DFT results

We ran rev-vdW-DF2 on SiClI2 on (131)-oriented C54 TiSi2 with a mixed Si/Ti terminating layer (crystal axes chosen so that a < b < c) (remark: some starts fell apart, so it may be short-lived) and found that its net atoms-in-molecules (AIM) charge of the adsorbate is -0.75 e, its ΔWF on adsorption, 1.11 nm² per adsorbate is 0.43 eV and its highest adsorbate normal-mode frequency (harmonic approximation) is 481 cm⁻¹.
When the ligand transfer F* + TiCl4 → Cl* + TiFCl3, which hands Cl to a top Al atom (originally bonded to 2 O and 2 F) on amorphous Al2O3 (7.2 F nm⁻²) (lateral cell area of 1.11 nm²) is calculated with r2SCAN+rVV10 (remark: one patch of a glass that a learned potential made; the surface is metastable, as it has a lower form), the new Cl–Al bond length in the product is 2.08 Å.
We ran RPBE//rev-vdW-DF2 on a layer of adsorbed NH3 on Mo/Si-terminated tetragonal MoSi2(110) (simulation cell of 1.25 nm² in the surface plane) (remark: not checked against measurements; a forced packing, past saturation; the program warned about an electronic state) and found that its average E_ads at 6.4 adsorbates/nm², negative for exothermic adsorption is -0.20 eV and its average E_ads at 7.2 adsorbates/nm², negative for exothermic adsorption is -0.06 eV.
We ran r2SCAN+rVV10 on BH3 on the bare cobalt (0001) surface (associative (non-dissociative) adsorption at 1.19 nm⁻²) and found that its shortest bond from adsorbate B to surface Co is 2.06 Å, its shortest bond from adsorbate H to surface Co is 1.80 Å and its largest change in B–H bond distance upon adsorption is 0.074 Å.
When the gas-phase dissociative ionization e⁻ + GaMe(OH2) → GaMe + H2O⁺ + 2 e⁻ is calculated with ωB97M-V//ωB97X-D3(BJ) (remark: not checked against measurements), the thermodynamic threshold energy at 0 K is 12.68 eV.
We ran r2SCAN+rVV10//rev-vdW-DF2 on C2H2 on the Al/Ni-terminated (110) surface of NiAl at an initial I coverage of 3.2 atoms nm⁻² (simulation cell of 0.94 nm² in the surface plane) (remark: the same calculation in rev-vdW-DF2 missed its lab check on clean surfaces) and found that its surface binding energy of the adsorbate, Eb (negative if bound) is -2.58 eV and its adsorption energy difference from the bare surface (positive if weaker) is -0.12 eV.
We ran detailed balance with unit sticking on r2SCAN+rVV10//rev-vdW-DF2 on MoOBr on the (110) surface of molybdenum (remark: the same calculation in rev-vdW-DF2 missed its lab check on binding energies) and found that its log10 of the desorption rate constant in s⁻¹ at 200 °C is -45.5, its log10 of the desorption rate constant in s⁻¹ at 300 °C is -34.3 and its log10 of the desorption rate constant in s⁻¹ at 400 °C is -26.5.
We ran DD-PBE0 on HSE06 geometries on C replacing O (CO) in alpha-quartz SiO2 (P3221) (charge +1, spin 1/2, about C1 symmetry, nucleus: Si with 3 O at 1.58 to 1.86 Å and 1 C at 1.84 Å, part of the defect, 1.84 Å from the atom with the most spin) (remark: this charge is never the stable one) and found that its ∫(ρ↑ − ρ↓) dV over the atom's Voronoi cell is 0.016 electrons.
We ran ωB97M-V//ωB97X-D3(BJ) on the fragmentation of an isolated Ge2H4 molecule into GeH2⁻ and GeH2 upon electron attachment (parent molecule: digermene) (remark: not checked against measurements) and found that its thermodynamic threshold energy at 0 K is 0.52 eV.
When an O atom (bonded to C) of intact adsorbed COS on bare Rh(111) (coverage 1.01 per nm²) is calculated with RPBE ΔSCF on r2SCAN+rVV10 geometries (remark: its lab check passed, but had no case like this; at best metastable, as a reacted form is lower), the Fermi-referenced O 1s XPS binding energy calibrated to a single measured peak is 532.50 eV.
We ran ωB97M-V/SMD//B3LYP-D4 on the Hf(OH)3-NH2 + HCl reaction in water (Hf–N cleavage, cluster model of an oxidized Hf nitride surface) (extra explicit H2O: 3, etchant: 1 mol/L, preassociated, pathway: metal binds incoming ligand first) (remark: this method missed its lab check; includes the metal's uptake of water; the metal may hold too few waters) and found that its ΔE_elec of the reactant complex vs. separated reactants is -219.4 kJ mol⁻¹, its electronic energy of transition state 1 (hafnium–chlorine bond formation) referenced to the infinitely separated reactants is -191.0 kJ mol⁻¹, its electronic energy of the pre-cleavage intermediate bearing a new non-water ligand on the metal, referenced to the free reactants is -221.7 kJ mol⁻¹, its electronic energy of TS2 (Hf-N bond cleavage and H transfer) relative to the separated reactants is -152.0 kJ mol⁻¹ and its electronic energy of the exit-channel complex relative to the separated-reactant asymptote is -220.2 kJ mol⁻¹.
When the reaction imidazole → N2C3H3* + H* (by N-H scission, with the H going to the surface's N) on clean (100)-oriented TiN surface (1.16 nm² periodic slab, gas held at 10 Pa) is calculated with transition-state theory on rev-vdW-DF2//r2SCAN+rVV10 (remark: this method missed its lab check on sticking probabilities; its electronic state is in doubt; with estimated vibrations), the log10 k_fwd (k_fwd in s⁻¹, adsorbed reactant) at 250 °C is 5.2.
We ran ωB97M-V without VV10//ωB97X-D3(BJ) on gaseous Zn(NHtBu)2 (name: bis(tert-butylamido)zinc) and found that its net dipole moment is 0.35 D.
We ran r2SCAN+rVV10 on the reaction O-H* + HfCp(OMe)3 → O-Hf(OMe)3* + CpH (HfCp(OMe)3 = (cyclopentadienyl)trimethoxohafnium) at a full inhibitor layer of bis(dimethylamino)dimethylsilane (bound by SiMe2(NMe2)2 + H* → SiC4H12N* + C2H7N; 1.7 per nm²) on amorphous HfO2 film surface with an areal OH density of 6.7/nm² (lateral cell area: 1.19 nm²) (remark: one patch of a glass that a learned potential made) and found that its atoms-in-molecules (AIM) charge of the reacting O atom at the transition state is -1.34 e, its atoms-in-molecules (AIM) charge of the reacting H atom at the transition state is 0.45 e, its atoms-in-molecules (AIM) charge of the reacting Hf atom at the transition state is 2.65 e and its atoms-in-molecules (AIM) charge of the reacting C atom at the transition state is -0.24 e.
When wurtzite GaN in which Mg replaces 4.17% of the cations and O replaces 4.17% of the anions (zero stress, one Ga46Mg2N46O2 special quasirandom structure (SQS)) is calculated with r2SCAN+rVV10, the mean BEC of O perpendicular to c is -2.43 e and the mean Z*zz of O (z ∥ c) is -2.82 e.
We ran a collision-limit estimate on ωB97M(2)//PBE0-D3(BJ) on the gas-phase reaction TaMeF4 → TaMeF3 + F (remark: not checked against measurements) and found that its upper-limit estimate of log10(k∞ / s⁻¹) at T = 200 °C is -47.4, its upper-limit estimate of log10(k∞ / s⁻¹) at T = 300 °C is -36.0 and its upper-limit estimate of log10(k∞ / s⁻¹) at T = 400 °C is -28.0.
When an O atom (bonded to 1 In, 1 Ga and 1 Zn; 3.10 Å from the defect) at an O vacancy (charge 0; the missing O was bonded to 1 In, 1 Ga and 2 Zn; nearest metals Zn at 1.5 Å, Ga at 1.7 Å, In at 1.9 Å, Zn at 2.6 Å and Zn at 3.6 Å) in amorphous In-Ga-Zn-O (In:Ga:Zn = 2:1:2) is calculated with LAK on r2SCAN geometries (remark: such values missed their lab check; a learned potential made the glass), the oxygen-17 quadrupolar coupling C_Q is 3.52 MHz.
When Cu hopping between interstitial positions in hexagonal Zr (P63/mmc) is calculated with PBEsol on r2SCAN geometries (remark: not checked against measurements; a lower path may be missing), the dissolution energy of Cu at the rate-limiting saddle point (reference: bulk copper) is 1.75 eV.
When the gas-phase reaction LaMe3 + NH3 → LaMe2(NH2) + CH4 is calculated with transition-state theory on PBE0-D3(BJ) (remark: not checked against measurements; the reactants first form a complex; the barrier from the reactants' complex may be much higher; at the collision or kT/h limit), the log10 of the pseudo-first-order rate coefficient (s⁻¹) at 200 °C under 100 Pa of the co-reactant is 7.0.
We ran dielectric-dependent r2SCAN hybrid on r2SCAN geometries on N on Si's site at the Lomer edge dislocation in Si (Fd-3m) (Burgers vector 1/2⟨110⟩, line along ⟨110⟩, glide plane (001), core structure: 5/7 ring, one defect per 15.4 Å of line) (remark: the same calculation in r2SCAN missed its lab check; the crystal between the cell's cores is strongly sheared) and found that its binding energy to the dislocation (positive = attractive) for a mid-gap Fermi level, charge state +1 at the core and 0 in the bulk is 2.29 eV.
We ran transition-state theory on optB88-vdW//r2SCAN+rVV10 (no better than guessing on published processes) on the initial uptake of (cyclopentadienyl)tris(dimethylamido)hafnium after the inhibitor butylphosphonic acid (100 Pa; a full layer wherever it stays) on bare Cu(111) versus amorphous HfO2 with 6.7 OH per nm² (precursor at 10 Pa) (remark: r2SCAN+rVV10 missed its lab check on sticking probabilities; first steps on ideal surfaces, not a film's selectivity; one patch of a glass that a learned potential made; the limits are for a further step that takes 1 s or no time; this approach missed its lab check on selectivity; uptake on Cu(111) is rough; uptake on HfO2 is rough) and found that its lower bound on the orders of magnitude by which uptake is faster on Cu(111) than on HfO2 at 150 °C is -39.9, its lower bound on the orders of magnitude by which uptake is faster on Cu(111) than on HfO2 at 250 °C is -31.4, its lower bound on the orders of magnitude by which uptake is faster on Cu(111) than on HfO2 at 350 °C is -25.6, its upper limit of log10(R_Cu(111)/R_HfO2) for uptake at 150 °C is -4.7, its upper limit of log10(R_Cu(111)/R_HfO2) for uptake at 250 °C is -3.0 and its upper limit of log10(R_Cu(111)/R_HfO2) for uptake at 350 °C is -1.8.
We ran r2SCAN on H_i point defect near the interface of a-Al2O3 on a-SiO2 (amorphous SiO2 layer, 1.5 Å away from interface 2, bonded to 1 oxygen when the charge is +1 and to 1 aluminum when it is -1) (remark: one site in one model; a metastable level in HSE06; the H stays a proton, with its electrons on the stack's own atoms; the same calculation in HSE06 missed its lab check) and found that its E(0/-1) − EV, with EV of amorphous Al2O3 is 1.71 eV.
We ran CCSD(T)//ωB97X-D3(BJ) on gaseous MnBr (name: manganese monobromide) (remark: not checked against measurements) and found that its vertical ionization energy is 7.92 eV, its IE_ad is 7.80 eV, its E(neutral) − E(anion) with both at the neutral equilibrium geometry is 1.41 eV, its AEA is 1.49 eV and its anion vertical electron detachment energy (VEDE) is 1.62 eV.
When the gas-phase ion-pair formation e⁻ + SnMe3(NHMe) → SnMe3⁻ + NHMe⁺ (rearranged) + e⁻ is calculated with r2SCAN-D4//ωB97X-D3(BJ) (remark: not checked against measurements), the thermodynamic threshold energy at 0 K is 7.37 eV.
When the reaction MoCl5 → MoCl4* + Cl* at a full inhibitor layer of butylphosphonic acid (bound by BuPO3H2 + OH* → PC4H10O3* + H2O; 3.4 per nm²), less one molecule per cell, on amorphous TiO2 with 4.1 OH per nm² (1.46 nm² cell, gas at 10 Pa) is calculated with transition-state theory on rev-vdW-DF2//r2SCAN+rVV10 (remark: not checked against measurements; from a constrained structure, not a true saddle; one patch of a glass that a learned potential made; the product can fall back, so it assumes a further step that takes 1 s; the reference layer relaxed to a lower form; with estimated vibrations), the base-10 logarithm of the per-site net rate in s⁻¹ at 250 °C, assuming no competing reactions is -9.3, the base-10 logarithm of the per-site net rate in s⁻¹ at 400 °C, assuming no competing reactions is -10.4 and the base-10 logarithm of the per-site net rate in s⁻¹ at 550 °C, assuming no competing reactions is -11.0.
We ran r2SCAN on r2SCAN+rVV10 geometries on a free-standing (111) film of 2 cation layers cut from polar orthorhombic (Pca21) ZrO2 (polar axis c, 1×2 cell, with 1 × (O²⁻ added on the positive face and O²⁻ taken off on the negative face) per 92 Å² cell, faces named by its polarization as cut) (remark: not checked against measurements) and found that its bulk energy of the parent phase with respect to monoclinic P21/c bulk is 50.0 meV per cation.
We ran r2SCAN+rVV10//rev-vdW-DF2 on atomic H coadsorbed with 3.9 preadsorbed CH3C per nm² on Ir(111) (simulation cell of 1.03 nm² in the surface plane) (remark: the same calculation in rev-vdW-DF2 missed its lab check on clean surfaces) and found that its reaction energy of formation from gaseous H2 is -0.57 eV and its adsorption energy difference from the bare surface (positive if weaker) is 0.05 eV.
When a free-standing (11-20) film of 3 cation layers cut from α (corundum, R-3c) Ga2O3 (indexed on a 5.0 × 5.0 × 13.4 Å cell, bare) is calculated with r2SCAN+rVV10 (remark: this method missed its lab check; it may have no barrier to the lower form; only metastable), the percentage change from bulk in the separation of cation layers 1 and 2 (labelled from the surface inwards, mean of upper and lower faces) is -0.3 %.
We ran PBEsol on HSE06 geometries on the model's 8 Ga atoms bonded to four O in the amorphous InGaZnO4 in a stack of amorphous SiO2 on an amorphous InGaZnO4 substrate (structural model 2) (remark: atoms' shifts narrowly missed their lab check; one small model of the interface) and found that its average Ga 2p binding-energy shift in the initial-state approximation, referenced to the mean of the gallium atoms inside the amorphous InGaZnO4 is -0.05 eV, its minimum Ga 2p binding-energy shift in the initial-state approximation, referenced to the mean line inside the amorphous InGaZnO4 layer is -0.43 eV and its highest Ga 2p core-level BE shift excluding final-state effects, referenced to the mean line inside the amorphous InGaZnO4 is 0.11 eV.
When one F atom replacing one O atom in amorphous In-Ga-Zn oxide (In:Ga:Zn atomic ratio 2:1:3) (on the oxygen site formerly bound to gallium at 1.86 Å, zinc at 1.99 and 2.07 Å and indium at 2.24 Å) is calculated with HSE06 (remark: a learned potential made the glass; not checked against measurements; one site in one model), the transition level (+/−) below Ec is -0.61 eV.
When HF-mediated Si–O bond hydrolysis in Si(OSiH3)F2–OSiH3 (SiO2 cluster model) in water (3 extra explicit H2O, [etchant] = 1 M, associative pathway) is calculated with PBE0-D3(BJ)/SMD//B3LYP-D4 (remark: this method missed its lab check), the complexation free energy at 25 °C (reactant complex minus separated reactants) is 38.3 kJ mol⁻¹, the activation free energy from the separated reactants to the first transition state (Si–O bond formation) at 25 °C is 54.4 kJ mol⁻¹, the free-energy difference at 25 °C (first intermediate, an adduct, minus separated reactants) is 42.6 kJ mol⁻¹, the free energy at 25 °C of the second activated complex (2 hydrogen transfers) relative to the sum of the individual reactant free energies is 63.5 kJ mol⁻¹, the G_rel of intermediate 2 (adduct, 25 °C, reference: reactants at infinite separation) is 44.0 kJ mol⁻¹ and the Int3 adduct free energy vs. free reactants (25 °C) is 61.0 kJ mol⁻¹.
When the gas-phase reaction ZnCl(OH) → Zn(OH) + Cl is calculated with a collision-limit estimate on CCSD(T)//PBE0-D3(BJ) (remark: not checked against measurements), the upper-limit estimate of log10(k∞ / s⁻¹) at T = 200 °C is -31.9, the upper-limit estimate of log10(k∞ / s⁻¹) at T = 300 °C is -23.4 and the upper-limit estimate of log10(k∞ / s⁻¹) at T = 400 °C is -17.5.